Within harmonic transition-state theory on optB88-vdW//rev-vdW-DF2, the splitting of surface-bound HI into hydrogen and iodine adatoms on the (111) face of rhodium already carrying 9.9 CO per square nanometer (1.01 nm² cell) (remark: the same calculation in rev-vdW-DF2 missed its lab check on clean surfaces' barriers; any barrier to entering the layer is left out) is found to have a log10 of the reaction probability per collision from the gas (300 °C, if the layer doesn't block it) of -2.7.
Within harmonic transition-state theory on optB88-vdW//rev-vdW-DF2, the reaction Co(Me-amd)2* → Co(CH3NC(CH2)NCH3)(Me-amd)* + H* on Si-terminated CoSi2(111) precovered with 2.7 N(CH3)2 per nm² (1.49 nm² cell, Me-amd: N,N'-dimethylacetamidinate) (remark: the same calculation in rev-vdW-DF2 missed its lab check on clean surfaces' barriers; may be too fast, as any rise to the separated fragments isn't counted) is found to have a log10 of the reaction probability per collision from the gas (300 °C, if the layer doesn't block it) of 0.0.
Within harmonic transition-state theory on r2SCAN+rVV10//rev-vdW-DF2, Br loss from MoO2Br2* to give MoO2Br* and Br* on the Si-terminated (110) facet of Mo3Si already carrying 11.8 O adatoms per nm² (1.35 nm² cell) (remark: the same calculation in rev-vdW-DF2 missed its lab check on clean surfaces' barriers; the layer has a lower arrangement that the search missed; the saddle has no imaginary mode on a rigid slab; the surface itself rearranges; the layer rearranges into a higher form than its reference, and a lower one may exist; any barrier to entering the layer is left out) is found to have a log10 of the reaction probability per collision from the gas (300 °C, if the layer doesn't block it) of 0.0.
Within harmonic transition-state theory on RPBE//rev-vdW-DF2, the dissociation of adsorbed HCOOH into adsorbed CHOH and O on Ir(211) with 1.6 preadsorbed Cp ligands per nm² (1.82 nm² cell) (remark: any barrier to entering the layer is left out) is found to have a log10 of the reaction probability per collision from the gas (300 °C, if the layer doesn't block it) of -7.3.
the reaction NiCp(NO)* → Ni(Cp)* + NO* on Ni-terminated δ-Ni2Si(100) (axes b < a < c) precovered with 2.9 N(CH3)2 per nm² (1.05 nm² cell) was studied in harmonic transition-state theory on rev-vdW-DF2 (remark: this method missed its lab check on clean surfaces' barriers; the barrier may be too high, as the path starts above the reactants' lowest state; the layer rearranges into a higher form than its reference, and a lower one may exist; may be too fast, as any rise to the separated fragments isn't counted), where its log10 of the reaction probability per collision from the gas (300 °C, if the layer doesn't block it) equals 0.0.
Within harmonic transition-state theory on RPBE//rev-vdW-DF2, HCOOH(ads) → CHOH(ads) + O(ads) on Mo(110) at a (CH3)3CN precoverage of 2.9 nm⁻² (1.75 nm² cell) (remark: any barrier to entering the layer is left out) is found to have a log10 of the reaction probability per collision from the gas (300 °C, if the layer doesn't block it) of -8.8.
CH3CH(CH3)OH* → CH3CH(CH3)O* + H* on Ru(0001) with 1.9 chd per nm² (1.59 nm² cell, chd: 1,3-cyclohexadiene) was studied in harmonic transition-state theory on RPBE//rev-vdW-DF2 (remark: any barrier to entering the layer is left out; may be too fast, as any rise to the separated fragments isn't counted), where its log10 of the reaction probability per collision from the gas (300 °C, if the layer doesn't block it) equals -11.0.
Within harmonic transition-state theory on r2SCAN+rVV10//rev-vdW-DF2, TiBr4* → TiBr3* + Br* on Si-terminated C54-TiSi2(111) with preadsorbed N(CH3)2 at 3.7 nm⁻² (1.36 nm² cell) (remark: the same calculation in rev-vdW-DF2 missed its lab check on clean surfaces' barriers; the surface itself rearranges; the layer rearranges into a higher form than its reference, and a lower one may exist; the barrier may be far too high, as the top wasn't joined to the reactant; no saddle, as the path falls straight to the products; may be too fast, as any rise to the separated fragments isn't counted) is found to have a log10 of the reaction probability per collision from the gas (300 °C, if the layer doesn't block it) of -10.1.
the reaction Si2Cl6* → SiCl2SiCl3* + Cl* on Si-terminated NbSi2(10-12) precovered with 3.3 N(CH3)2 per nm² (1.53 nm² cell) was studied in harmonic transition-state theory on RPBE//rev-vdW-DF2 (remark: the layer rearranges into a higher form than its reference, and a lower one may exist; the search may have missed a lower arrangement of the layer; getting through the layer probably has a higher barrier; may be too fast, as any rise to the separated fragments isn't counted), where its log10 of the reaction probability per collision from the gas (300 °C, if the layer doesn't block it) equals -20.5.
the dissociation of adsorbed Al(CH3)2Cl into adsorbed Al(CH3)Cl and CH3 on the Al/Ir-terminated IrAl(110) surface bearing 9.8 F atoms per nm² (1.02 nm² cell) was studied in harmonic transition-state theory on optB88-vdW//rev-vdW-DF2 (remark: the same calculation in rev-vdW-DF2 missed its lab check on clean surfaces' barriers; the layer has a lower arrangement that the search missed; the barrier may be too high, as the path starts above the reactants' lowest state; the saddle has no imaginary mode on a rigid slab; the surface itself rearranges; the layer rearranges into a higher form than its reference, and a lower one may exist; the search may have missed a lower arrangement of the layer; may include a further rebuilding of the surface; an earlier saddle may be higher; may be too fast, as any rise to the separated fragments isn't counted; further bonds break past the saddle), where its log10 of the reaction probability per collision from the gas (300 °C, if the layer doesn't block it) equals 0.0.
dissociation of adsorbed Si3H8 into adsorbed SiH3SiH2 and SiH3 on the Si-terminated (112) surface of tetragonal MoSi2 carrying 14.5 F atoms per nm² (1.24 nm² cell) was studied in harmonic transition-state theory on rev-vdW-DF2 (remark: this method missed its lab check on clean surfaces' barriers; the layer has a lower arrangement that the search missed; the surface itself rearranges; counts from the reactant's rearranged layer; may include a further rebuilding of the surface; no saddle, and the path may rise further), where its log10 of the reaction probability per collision from the gas (300 °C, if the layer doesn't block it) equals -20.0.
SiH3CH3* → SiH2CH3* + H* on NiSi(111), Ni/Si termination, 1.9 OCH(CH3)CH2NMe2 per nm² precoverage (1.54 nm² cell, dmap: 1-dimethylamino-2-propoxide) was studied in harmonic transition-state theory on r2SCAN+rVV10//rev-vdW-DF2 (remark: the same calculation in rev-vdW-DF2 missed its lab check on clean surfaces' barriers; the layer has a lower arrangement that the search missed; the saddle has no imaginary mode on a rigid slab; the barrier may be too low, as DFT didn't follow the whole path; any barrier to entering the layer is left out), where its log10 of the reaction probability per collision from the gas (300 °C, if the layer doesn't block it) equals -0.7.
the reaction Cu(P(CH3)3)(Cp)* → Cu(P(CH3)3)* + (Cp)* on Al-terminated θ-CuAl2(001) precovered with 2.7 CH3CH(CH2)CH3 per nm² (1.83 nm² cell) was studied in harmonic transition-state theory on RPBE//rev-vdW-DF2 (remark: the saddle has no imaginary mode on a rigid slab; the surface itself rearranges; the layer rearranges into a higher form than its reference, and a lower one may exist; the search may have missed a lower arrangement of the layer; may be too fast, as any rise to the separated fragments isn't counted), where its log10 of the reaction probability per collision from the gas (300 °C, if the layer doesn't block it) equals -18.2.
Al(CH3)2Cl* → Al(CH3)Cl* + CH3* over CoAl(110) terminated by Al and Co, PF3 precoverage 3.3 nm⁻² (0.91 nm² cell) was studied in harmonic transition-state theory on RPBE//rev-vdW-DF2 (remark: may be too fast, as any rise to the separated fragments isn't counted), where its log10 of the reaction probability per collision from the gas (300 °C, if the layer doesn't block it) equals -12.6.
Within harmonic transition-state theory on rev-vdW-DF2, the reaction SiH2I2* → SiH2I* + I* on Co/Si-terminated CoSi(100) precovered with 8.5 Cl per nm² (1.17 nm² cell) (remark: this method missed its lab check on clean surfaces' barriers; the saddle has no imaginary mode on a rigid slab; the surface itself rearranges; the layer rearranges into a higher form than its reference, and a lower one may exist; the barrier may be too low, as DFT didn't follow the whole path) is found to have a log10 of the reaction probability per collision from the gas (300 °C, if the layer doesn't block it) of -22.9.
the reaction AlH(CH3)2* → Al(CH3)2* + H* on Al/Ni-terminated NiAl(110) precovered with 22.4 Ni per nm² (0.94 nm² cell) was studied in harmonic transition-state theory on optB88-vdW//rev-vdW-DF2 (remark: the same calculation in rev-vdW-DF2 missed its lab check on clean surfaces' barriers), where its log10 of the reaction probability per collision from the gas (300 °C) equals 0.0.